Simulation summary

With r²SCAN+rVV10, we obtain for the (10-12) facet of NaGeSbTe3 in P3m1, No. 156 an E_surf of 0.32 J m-2.
With r2SCAN, we obtain for the (001) surface of MgZr2Ga2 in P4/mbm an E_surf of 1.98 J m-2.
With r2SCAN, we obtain for the (11-21) facet of YCo4B in P6/mmm, No. 191 an E_surf of 2.20 J m-2.
Calculations on the (130) facet of Ag2PbCdTe3S in Cm, No. 8 with r²SCAN+rVV10 yield an E_surf of 0.35 J m-2.
With r²SCAN+rVV10, we obtain for the (0001) facet of CaGa2 in P63/mmc, No. 194 an E_surf of 1.08 J m-2.
Calculations on the (10-1) surface of Sc5TiN6 in C2/m with r2SCAN yield an E_surf of 1.38 J m-2.
Calculations on the (121) surface of Sm3Mg4Ga4 in Immm with r2SCAN yield an E_surf of 1.07 J m-2.
With r2SCAN, we obtain for the (010) facet of BaPb in Cmcm, No. 63 an E_surf of 0.28 J m-2.
With r2SCAN, we obtain for the (201) facet of Ta2Nb2C3 in C2/m, No. 12 an E_surf of 2.36 J m-2.
With r2SCAN, we obtain for the (001) facet of BaSrTi2O6 in P4/mmm, No. 123 an E_surf of 1.11 J m-2.
Calculations on the (111) surface of Mg2Au in I4/mcm with r2SCAN yield an E_surf of 0.98 J m-2.
With r2SCAN, we obtain for the (101) facet of CaRhAl in Pnma, No. 62 an E_surf of 0.88 J m-2.
With r2SCAN, we obtain for the (010) facet of Na3InS3 in C2/c, No. 15 an E_surf of 0.31 J m-2.
With r²SCAN+rVV10, we obtain for the (010) facet of POBr3 in Pnma, No. 62 an E_surf of 0.11 J m-2.
Calculations on the (212) surface of TiAuGa2 in P4/mmm with r2SCAN yield an E_surf of 1.35 J m-2.
Calculations on the (110) facet of ZnBeSi2N4 in Pc, No. 7 with r2SCAN (remark: may be polar) yield an E_surf of 2.18 J m-2.
Calculations on the (101) facet of TaZnAl in Cmcm, No. 63 with r2SCAN yield an E_surf of 2.33 J m-2.
Calculations on the (100) surface of Na2HgS2 in Pbca with r²SCAN+rVV10 yield an E_surf of 0.33 J m-2.
Calculations on the (101) facet of LiYPdGe2 in I-4m2, No. 119 with r2SCAN yield an E_surf of 1.29 J m-2.
Calculations on the (30-34) facet of WAl5 in P6322, No. 182 with r2SCAN yield an E_surf of 1.75 J m-2.
With r2SCAN, we obtain for the (001) facet of Gd2Cu2As3O in P4/nmm, No. 129 an E_surf of 0.95 J m-2.
Calculations on the (001) surface of CaLuMn4Si4 in P4/mmm with r2SCAN yield an E_surf of 1.40 J m-2.
With r2SCAN, we obtain for the (112) facet of Fe5Al2Si in I4/mmm, No. 139 an E_surf of 2.04 J m-2.
Calculations on the (11-22) facet of Cs2I3O8(IO3) in P63, No. 173 with r2SCAN yield an E_surf of 0.33 J m-2.
With r2SCAN, we obtain for the (110) surface of Y3InN in Pm-3m an E_surf of 1.46 J m-2.
With r²SCAN+rVV10, we obtain for the (110) facet of Te2SO7 in Pmn21, No. 31 an E_surf of 0.49 J m-2.
Calculations on the (110) surface of CaEuTbNbO6 in P-1 with r2SCAN (remark: may be polar) yield an E_surf of 1.19 J m-2.
Calculations on the (130) surface of Sc3AuO in Imma with r²SCAN+rVV10 yield an E_surf of 1.89 J m-2.
With r2SCAN, we obtain for the (102) facet of MgAl2SiN4 in I-42m, No. 121 an E_surf of 2.41 J m-2.
Calculations on the (11-1) facet of AgMg2InS4 in Cm, No. 8 with r²SCAN+rVV10 yield an E_surf of 0.62 J m-2.
With r²SCAN+rVV10, we obtain for the (10-17) facet of AuBi3 in R-3m, No. 166 an E_surf of 0.57 J m-2.
With r2SCAN, we obtain for the (210) facet of Ba2Sc2O5 in Pbam, No. 55 an E_surf of 0.95 J m-2.